Calculated properties

derived from displacements and Berry phases for the dielectric response (r2SCAN+U+rVV10) predicts that WNiMg₂O₆ (R3, No. 146) has a lowest polar transverse optical phonon frequency ωTO of 219 1/cm.
r2SCAN gives RuCrP (Pnma, No. 62) a ρ of 7.63 g/cm³, a signed distance to the hull of all other phases (positive above) of -143 meV atom⁻¹ and a cohesive energy of the solid of 5.02 eV/atom.
r2SCAN predicts that Ni5Ge3 (C2/c) has a modulus of rigidity of 65 GPa and a tensile modulus of 173 GPa.
r2SCAN, with independent particles gives LaCdGa (P63/mmc) a k_film(365 nm) of 2.07 and a film refractive index at 365 nm of 2.55.
r2SCAN gives Pd₃B (001) (C2/m, No. 12) a specific surface energy of 1.35 J m⁻².
r2SCAN+DMFT at 600 K with a fixed double counting gives Fe₂Ho₂Si₂C (C2/m, No. 12) (remark: 4f levels left out) a T_vis of a 10 nm metal film from DMFT of 30 %, a PM-phase bandgap Eg in the DMFT calculation of optical spectra of 0.0 eV, a ratio of DMFT to DFT optical spectral weight up to 0.5 eV of 100 %, an optical absorption coefficient α at λ = 5000 nm (DMFT) of 16.8 per μm, a reflectivity at 5000 nm (DMFT) of 76 % and a solar absorptance αs of a planar surface (DMFT) of 48.9 %.
r2SCAN+rVV10 predicts that Ge₂Se (010) (Cmcm, No. 63) has a vacuum work function of 4.74 eV.
r2SCAN gives Ag2MnGeS4 (I-4) (remark: without LO-TO splitting) an ω_max(Γ) of 368 1/cm.
r2SCAN predicts that Rh₂TcTi₃ (P4/mmm, No. 123) has a magnetic moment of 0.00 μB per atom.
Boltzmann equation in the hybrid HSE06 predicts that TlSbO₄ (P2₁/c, No. 14) (temperature: 300) has an average κL at 300 K (HSE06, BTE) of 7.98 W/m-K, a lowest principal lattice thermal conductivity (LTC) at 300 K from an HSE06 phonon BTE calculation of 6.54 W/m-K, a max/min LTC anisotropy at 300 K (DFT-HSE06 + BTE) of 1.54, a HSE06 mean relative line width of the phonon modes at 300 K from the Peierls-Boltzmann equation of 1.53 % and a coherence fraction κC/κL at 300 K (HSE06, BTE) of 3.31 %.
r2SCAN gives MAX-phase GaTa₂C an absolute ratio of negative- to positive-Grüneisen mode contributions to thermal expansion at 300 K, calculated with r²SCAN of 0.00 % and an αV/3 at 300 K (r2SCAN, full QHA) of 7.1 ×10⁻⁶ K⁻¹.
r2SCAN predicts that alpha-Sr2CrO4 (I4/mmm) has a bulk modulus B0 of 143 GPa.